Calculated properties

- adsorbate-free Au(111) surface, ordered monolayer of the carboxylic acid C12H24O2 (R-COOH → RCOO* + ½ H2, R = undecyl), coverage 4.58 molecules nm⁻², 1 per surface cell: r²SCAN+rVV10 on rev-vdW-DF2 geometries (remark: this kind of calculation missed its lab check; such changes were mostly too negative; without the herringbone reconstruction) work function difference (coated minus uncoated) -0.68 eV
- bare Ni(111), ordered monolayer of the phosphonic acid C6H7O3P (R-PO(OH)2 → RPO3* + H2, R = phenyl), 3.85 molecules per nm², 2 per cell: BEEF-vdW on rev-vdW-DF2 geometries (remark: this kind of calculation missed its lab check; such changes were mostly too negative) work function difference (coated minus uncoated) -1.06 eV
- clean rutile GeO₂(110) slab, ordered monolayer of the phosphonic acid C8H19O3P (R-PO(OH)2 → RPO3H* + H*, R = octyl, H* on a surface anion), coverage 3.74 molecules nm⁻², 2 per surface cell: optB88-vdW on rev-vdW-DF2 geometries (remark: this kind of calculation missed its lab check; sensitive to the slab's thickness; such changes were mostly too negative; a proton has passed between the heads, so the equation gives their average form) work function change upon coating (vacuum level shift, no band bending) -2.32 eV
- adsorbate-free Rh(111) surface, ordered monolayer of the phosphonic acid C4H11O3P (R-PO(OH)2 → RPO3H* + ½ H2, R = butyl), coverage 4.02 molecules nm⁻², 1 per surface cell: optB88-vdW on rev-vdW-DF2 geometries (remark: this kind of calculation missed its lab check; such changes were mostly too negative; noisy by about 0.05 eV) work function difference (coated minus uncoated) -1.62 eV
- bare (110) surface of RuO₂, ordered monolayer of the carboxylic acid C9H18O2 (R-COOH → RCOO* + H*, R = octyl, H* on a surface anion), coverage 2.55 molecules nm⁻², 1 per surface cell: optB88-vdW on rev-vdW-DF2 geometries (remark: this kind of calculation missed its lab check; r2SCAN+rVV10's magnetism here may be an artefact; such changes were mostly too negative; noisy by about 0.05 eV; without spin, though the layer may be magnetic) work function difference (coated minus uncoated) -1.05 eV
- clean rutile SnO₂(110) slab, ordered monolayer of the carboxylic acid C8H8O2 (R-COOH → RCOO* + H*, R = benzyl, H* on a surface anion), coverage 3.11 molecules nm⁻², 2 per surface cell: rev-vdW-DF2 (remark: this kind of calculation missed its lab check; sensitive to the slab's thickness; such changes were mostly too negative) work function change upon coating (vacuum level shift, no band bending) -1.58 eV
- bare tetragonal SrTiO3(001), TiO2-ended, ordered monolayer of the amine C4H11N (R-NH2 → RNH2*, R = butyl), coverage 4.95 molecules nm⁻², 3 per surface cell: rev-vdW-DF2 (remark: this kind of calculation missed its lab check; such changes were mostly too negative) work function change upon coating (vacuum level shift, no band bending) -2.85 eV
- adsorbate-free Mo(110) surface, ordered monolayer of the alcohol C8H18O (R-OH → RO* + ½ H2, R = octyl), coverage 3.58 molecules nm⁻², 1 per surface cell: rev-vdW-DF2 (remark: this kind of calculation missed its lab check; such changes were mostly too negative) work function difference (coated minus uncoated) -1.66 eV
- bare (101̄0) surface of GaN, ordered monolayer of the phosphonic acid C7H9O3P (R-PO(OH)2 → RPO3H* + H*, R = benzyl, H* on a surface anion), coverage 4.06 molecules nm⁻², 2 per surface cell: rev-vdW-DF2 (remark: this kind of calculation missed its lab check; such changes were mostly too negative; protons moved, so the layer isn't quite the equation's product) work function change upon coating (vacuum level shift, no band bending) 0.60 eV
- bare TiC(100), ordered monolayer of the phosphonic acid C6H7O3P (R-PO(OH)2 → RPO3H* + ½ H2, R = phenyl), 3.06 molecules per nm², 2 per cell: BEEF-vdW on rev-vdW-DF2 geometries (remark: this kind of calculation missed its lab check; such changes were mostly too negative) work function difference (coated minus uncoated) -0.25 eV
- bare (111) surface of Cu₂O, ordered monolayer of the carboxylic acid C12H25NO2 (R-COOH → RCOO* + H*, R = 11-aminoundecyl, H* on a surface anion), coverage 3.23 molecules nm⁻², 1 per surface cell: r²SCAN+rVV10 on rev-vdW-DF2 geometries (remark: this kind of calculation missed its lab check; such changes were mostly too negative; a non-stoichiometric surface may be more stable; protons moved, so the layer isn't quite the equation's product; includes a rearrangement of the surface) work function change upon coating (vacuum level shift, no band bending) -2.21 eV
- bare wurtzite ZnO(10-10), ordered monolayer of the phosphonic acid C6H7O3P (R-PO(OH)2 → RPO3H* + H*, R = phenyl, H* on a surface anion), 2.39 molecules per nm², 2 per cell: BEEF-vdW on rev-vdW-DF2 geometries (remark: this kind of calculation missed its lab check; such changes were mostly too negative; protons moved, so the layer isn't quite the equation's product) work function change upon coating (vacuum level shift, no band bending) -0.05 eV
- adsorbate-free monoclinic ZrO₂(001) surface, ordered monolayer of the carboxylic acid C5H10O2 (R-COOH → RCOO* + H*, R = butyl, H* on a surface anion), coverage 3.73 molecules nm⁻², 1 per surface cell: r²SCAN+rVV10 on rev-vdW-DF2 geometries (remark: this kind of calculation missed its lab check; such changes were mostly too negative; the surface may rebuild to a lower form; includes a rearrangement of the surface) work function change upon coating (vacuum level shift, no band bending) -1.55 eV
- bare (110) surface of RuAl, ordered monolayer of the alkyne C14H26 (R-C≡CH → RCC* + ½ H2, R = dodecyl), coverage 5.32 molecules nm⁻², 2 per surface cell: BEEF-vdW on rev-vdW-DF2 geometries (remark: this kind of calculation missed its lab check; r2SCAN+rVV10's magnetism here may be an artefact; such changes were mostly too negative) work function difference (coated minus uncoated) -1.14 eV
- bare Ir(111), ordered monolayer of the phosphonic acid C12H27O3P (R-PO(OH)2 → RPO3* + H2, R = dodecyl), 3.93 molecules per nm², 1 per cell: rev-vdW-DF2 (remark: this kind of calculation missed its lab check; such changes were mostly too negative) work function difference (coated minus uncoated) -1.72 eV
- adsorbate-free Al(111) surface, ordered monolayer of the carboxylic acid C12H24O3 (R-COOH → RCOO* + ½ H2, R = 11-hydroxyundecyl), coverage 4.15 molecules nm⁻², 2 per surface cell: rev-vdW-DF2 (remark: this kind of calculation missed its lab check; such changes were mostly too negative; a thicker slab binds a little more weakly) work function difference (coated minus uncoated) -2.27 eV